First-principles data

clean Ru(0001), reaction AlCl3 → AlCl2* + Cl* at a full inhibitor layer of (dimethylamino)trimethylsilane (bound by SiMe3(NMe2) → SiC5H14N* + ½ H2; 1.9 per nm²), less one molecule per cell,, A = 1.57 nm² per cell | r²SCAN+rVV10 (remark: an unconfirmed saddle) | q_Bader of the reacting Ru atom at the transition state -0.10 e | q_Bader of the reacting Al atom at the transition state 2.19 e | q_Bader of the reacting Cl atom at the transition state -0.67 e